formula & space group & case & method & remark & result \\
\hline
ordered CdTe$_{0.5}$Se$_{0.5}$ & P$\bar{4}$m2 & substitutional F impurity at the Te site (FTe) & DD-RSH-CAM & - & transition level above valence band (+1/-1) 1.56 eV; transition level below conduction band (+1/-1) 0.21 eV \\
alpha-quartz SiO2 & P3221 & As on Si's site next to C on O's site & r²SCAN & As_Si–C_O(-3) has rearranged away from the named sites; the host may rearrange around As_Si–C_O(-3); As_Si–C_O(-3) may not be converged; As_Si–C_O can rearrange into a lower defect & transition level above valence band (-1/-3) 6.07 eV \\
baddeleyite (ZrO$_2$) & - & substitutional Ge impurity at the Zr site adjacent to a vacant Zr site (GeZr–VZr) & PBE0 & the host may rearrange around Ge_Zr–v_Zr(0); the host may rearrange around Ge_Zr–v_Zr(-2) & transition level above valence band (0/-2) 2.28 eV \\
InSbO$_4$ & P2$_1$/c & In-on-Sb antisite defect (InSb) & DD-RSH-CAM & further charges may be stable & transition level above valence band (0/-1) 1.16 eV; transition level below conduction band (0/-1) 2.86 eV; transition level above valence band (-1/-2) 2.71 eV; transition level below conduction band (-1/-2) 1.31 eV \\
monoclinic HfO$_2$ & P2$_1$/c & substitutional Ba impurity at the Hf site adjacent to a substitutional F impurity at the O site (BaHf–FO) & HSE & the host may rearrange around Ba_Hf–F_O(+2); a lower state of Ba_Hf–F_O(+2) may be missing; the host may rearrange around Ba_Hf–F_O(+1) & transition level above valence band (+2/+1) 0.51 eV; transition level below conduction band (+2/+1) 5.17 eV \\
BaAg2MgV2O8 & P-3 & Al on Mg's site & r2SCAN with HSE06 band edges & further charges may be stable & transition level above valence band (+1/0) 3.37 eV; transition level below conduction band (+1/0) 1.06 eV \\
BaGa2Ge2O8 & P21/c & Sb on Ge's site, site 4e at 0.44 0.7 0.07 & HSE & further charges may be stable & transition level above valence band (+1/-1) 3.72 eV; transition level below conduction band (+1/-1) 1.60 eV \\
ordered K$_{1.5}$Na$_{0.5}$ThO$_3$ & C2/c & substitutional Ba impurity at the K site (BaK), at (0.23, 0.08, 0.5), Wyckoff 8f & DD-RSH-CAM & further charges may be stable & transition level above valence band (+1/0) 6.61 eV; transition level below conduction band (+1/0) 0.45 eV; transition level above valence band (0/-1) 6.77 eV; transition level below conduction band (0/-1) 0.29 eV \\
ordered Hf$_{0.25}$Zr$_{0.75}$O$_2$ & P1 & vacant Zr site (VZr), 1a site at (0.0, 0.5, 0.56) & r2SCAN with HSE06 band edges & - & transition level above valence band (+1/0) 0.88 eV; transition level below conduction band (+1/0) 4.66 eV; transition level above valence band (0/-1) 1.51 eV; transition level below conduction band (0/-1) 4.03 eV; transition level above valence band (-1/-2) 1.72 eV; transition level below conduction band (-1/-2) 3.82 eV \\
wurtzite ZnO & - & substitutional F impurity at the O site adjacent to a vacant O site (FO–VO) & PBE0 & - & transition level above valence band (+3/+1) 1.56 eV \\
ZrSiO$_4$ & I4$_1$/amd & substitutional F impurity at the O site adjacent to interstitial H (F$_\text{O}$–H$_\text{i}$) & r²SCAN & - & transition level above valence band (+2/0) 3.07 eV; transition level above valence band (0/-1) 5.18 eV; transition level above valence band (-1/-2) 5.33 eV \\
HfLi$_2$O$_3$ & C2/c & substitutional Nd impurity at the Li site (NdLi), site multiplicity 4, Wyckoff letter e, coordinates 0 0.24 0.25 & r2SCAN with HSE06 band edges & 4f levels left out & transition level above valence band (+2/+1) 5.07 eV; transition level below conduction band (+2/+1) 0.95 eV; transition level above valence band (+1/0) 5.26 eV; transition level below conduction band (+1/0) 0.76 eV; transition level above valence band (0/-1) 5.66 eV; transition level below conduction band (0/-1) 0.35 eV \\
sanbornite (BaSi$_2$O$_5$) & - & substitutional C impurity at the O site (CO), on the 4c site with fractional coordinates (0.34, 0.25, 0.04) & HSE & - & transition level above valence band (-1/-2) 5.03 eV; transition level below conduction band (-1/-2) 1.58 eV \\
PtSi3P2 & P1 & C on P's site, site 1a at 0.94 0.56 0.6 & HSE & - & transition level above valence band (0/-1) 0.01 eV; transition level below conduction band (0/-1) 1.00 eV \\
triclinic silver dimolybdate & - & Er-on-Ag substitution, site 2i at 0.23 0.73 0.54 & DD-RSH-CAM & further charges may be stable; 4f levels left out & transition level above valence band (+2/+1) 2.63 eV; transition level below conduction band (+2/+1) 1.44 eV \\
zinc-blende GaAs & F-43m & Cu on Ga's site next to Sn on Ga's site & HSE & at or just beyond a band edge in HSE06 & transition level above valence band (+1/0) -0.02 eV; transition level below conduction band (+1/0) 1.37 eV \\